Simulation summary

compound	symmetry	system	method	average outward breathing displacement of the defect's nearest neighbours [Å]	maximum host-atom displacement [Å]
CaLa2Si2	P4/mbm	neutral Si vacancy, 30-atom cell	r2SCAN meta-GGA	-0.088	0.139
Mn2CoPd2Ni3	Pmm2	neutral vacant Mn site (Va(Mn)) (next to 2 Co, 4 Ni and 6 Pd), periodic cell with 32 atoms	r2SCAN meta-GGA	-0.044	0.114
LaOs4As12	Im-3	neutral As vacancy, 34-atom cell	r2SCAN meta-GGA	0.137	0.227
Hf3V2Se9Te	P3m1	neutral Hf-on-vanadium antisite (Hf(V)) (next to 3 Se and 3 Te), periodic cell with 45 atoms	rVV10	0.112	0.127